- O vacancy with two H inside, in amorphous InGaZnO (cation ratio In:Ga:Zn = 1:1:2), n = 8 electron-trap sites, EF = E_CBM: HISS (remark: a learned potential made the glass; not checked against measurements) percentage of sites favoring the 0 charge state energetically 50 %, percentage of sites favoring the +2 charge state energetically 50 %
- doubly H-occupied O vacancy in amorphous gallium zinc oxide (Ga/Zn = 5/1), n = 8 electron-trap sites, EF = E_CBM: DD-PBE0 (remark: a learned potential made the glass; not checked against measurements) percentage of sites favoring the 0 charge state energetically 100 %